Within r2SCAN meta-GGA, substitutional Hg on the Hf site in m-HfO2 (total spin moment of 1 μB in the -3 charge state and 0 μB in the -4 charge state, with a metastable structure in the -4 charge state) (remark: one charge is never the lowest (negative U); one vibration describes it poorly; the host also self-traps holes; such barriers missed their lab check, and real ones can be far lower) is found to have a classical hole trapping barrier from configuration-coordinate potential energy curves, defect charge -4 before capture of 2.26 eV.